Formula & Space group & System & Functional & Remark & Electron effective mass m* [m0] & experimental value \\
\hline
LuScTa$_{2}$O$_{8}$ & Cm, #8 & -1% uniaxial strain along [100] & DFT-PBE & - & 0.99 & - \\
PbZnS$_{2}$ & P3m1, #156 & - & DFT-PBEsol & - & 0.41 & - \\
GaScO3 & R3c & +0.8% uniaxial strain along [11-20] & DFT-PBE & - & 0.47 & - \\
BaSrF2Cl2 & Imma & -1% uniaxial strain along [010] & DFT-PBE & - & 0.59 & - \\
2H-AlP & - & on the lattice of GaP & r2SCAN+D3(BJ) & - & 0.32 & - \\
In4Se3S & P3m1 & - & PBE+D3(BJ) & - & 0.09 & - \\
SnSi$_{3}$O$_{8}$ & C2, #5 & - & PBE+D3 & - & 0.76 & - \\
GeHfO$_{4}$ & P321, #150 & - & LAK & - & 0.56 & - \\
B$_{12}$PbSn & P4/mmm, #123 & - & DFT-PBEsol & doubtful & 0.26 & - \\
NaTlZn$_{2}$F$_{6}$ & Pmm2, #25 & at 2.5 GPa & SCAN & - & 0.59 & - \\
SnGe$_{3}$Si$_{2}$N$_{8}$ & Pm, #6 & +2.25% shear strain between [001] and [010] & r2SCAN+rVV10 & - & 0.31 & - \\
Y$_{2}$CdSe$_{4}$ & Fd$\bar{3}$m, #227 & at 0.5 GPa & DFT (LDA) & - & 0.13 & - \\
2H delafossite CuAlO$_{2}$ & - & - & DFT-PBEsol & - & 0.67 & - \\
Na3OCl & Pm-3m & - & PBEsol+D3(BJ) & - & 0.35 & - \\
Ga$_{2}$PAs & Pmn2$_{1}$, #31 & - & revPBE+D3(BJ) & - & 0.17 & - \\
beta-Si$_{3}$N$_{4}$ & P6$_{3}$/m, #176 & +3% shear strain between [1-100] and [11-20] & DFT-PBE & - & 0.50 & Si3N4 (amorphous): electron mass 0.5 m_e (film, approximate value) \\
NaLiNb$_{2}$O$_{6}$ & R3, #146 & - & DFT-r2SCAN & - & 1.37 & - \\
ScInAl$_{4}$N$_{6}$ & Cm, #8 & +3% biaxial strain in the (001) plane & DFT-PBE & - & 0.29 & - \\
BaSrZrTiO$_{6}$ & Pmm2, #25 & +1.5% biaxial strain in the (001) plane & rSCAN & - & 1.91 & - \\
InAl5P6 & Cm & - & DFT-PBE & doubtful & 0.35 & - \\
BaCaTi$_{2}$O$_{6}$ & P4/mmm, #123 & - & AM05 & - & 0.57 & - \\
LiBS$_{2}$ & P3m1, #156 & -2% uniaxial strain along [0001] & DFT (LDA) & doubtful: the k-points may have missed a band edge, or a crossing of bands & 0.40 & - \\
GaAlO3 & R32 & - & DFT (LDA) & - & 0.33 & - \\
CuTe$_{2}$I & P2$_{1}$/c, #14 & - & PBEsol+D3(BJ) & doubtful & 0.79 & - \\
SrAl$_{2}$ZrO$_{6}$ & Imm2, #44 & +1.6% biaxial strain in the (001) plane, other dimensions held & DFT-PBE & - & 1.30 & - \\
cubic HfO2 & Fm-3m & at 9 GPa & DFT-r2SCAN & - & 0.83 & - \\
GaBiO4 & P3121 & -3% biaxial strain in the (0001) plane & DFT-PBE & - & 0.36 & - \\
CsCu$_{2}$Cl$_{3}$ & Cmcm, #63 & - & DFT-PBEsol & - & 0.40 & - \\
H2TeO4 & P212121 & - & r2SCAN+D3(BJ) & - & 0.57 & - \\
Zn$_{2}$GaAl$_{3}$O$_{8}$ & R$\bar{3}$m, #166 & on the lattice of Zn2InAl3O8 & DFT-PBEsol & - & 0.29 & - \\
B$_{2}$PN & - & isolated sheet, +1.6% uniaxial strain along a shortest lattice vector & DFT-PBE & doubtful: the differences between the cells may be largely numerical noise or rounding & 0.56 & - \\
MgSnZn2O4 & P-42m & +1.6% uniaxial strain along [001], other dimensions held & DFT-PBEsol & doubtful & 0.41 & - \\